[r2SCAN meta-GGA] Ga10 H1 Mg4 N20 Sn5 Zn1 (P1, #1), no spin: volume = 12.5 Å³/atom
[HSE06+D3] Cl1 Nb1 S1 (Pnnm, #58): volume = 18.3 Å³/atom